first intermediate in the aqueous cleavage of the B-O bond of B(OH)F-OSi(OH)3 (a cluster model of borosilicate glass) by water (helped by NH3), 3 further explicit waters, etchant at 1 mol/L, associative path; at this point: adduct by ωB97M-V/SMD//B3LYP-D4 => B-O Wiberg bond order (bond to the leaving group) 0.84, charge of the central B in Knizia's intrinsic atomic orbital scheme 0.96 e, IAO charge on the leaving O -0.92 e